Computed values

With HSE, we obtain for monoclinic AlGa3TiO8 (space group Cm, no. 8) (10 GPa) a calculated bandgap of 4.46 eV.
Calculations on tetragonal ZrTi5C6 (space group P4/mmm, no. 123) with rMS-RPBEl yield a density of electronic states g(E) within roughly 0.4 eV on either side of the Fermi level of 0.148 states/eV per atom.